Au2MgSiO4 (C2/m)
functional: r2SCAN+D3(BJ)
hole mass (harmonic mean over directions): 0.466 m_e

BaSnS3 (R-3c)
functional: r²SCAN
hole mass (harmonic mean over directions): 0.780 m_e

Mg2AgGaS4 (I-42m)
functional: HLE16
hole mass (harmonic mean over directions): 2.804 m_e

SrYAuSe3 (Cmcm)
functional: r2SCAN+SOC
hole mass (harmonic mean over directions): 0.396 m_e